According to r2SCAN+SOC, IrAg5 (Cmmm) has a calculated band gap of 0.00 eV. According to r²SCAN, Ta2TiN3 (No. 194) has a calculated band gap of 0.00 eV.